Calculations on Cl<sub>6</sub>NbRb<sub>2</sub> [Fm-3m, cubic] with r²SCAN+SOC yield an average DOS within approximately ±0.2 eV of the Fermi level of 1.117 states/eV per atom.
Calculations on Rh<sub>2</sub>Ta(010) [Cmmm, orthorhombic] (17.9 Å thick layer) with r²SCAN+rVV10 (remark: doubtful: it includes the strain energy of another functional's geometry) yield a surface energy σ of 3.2 J/m^2.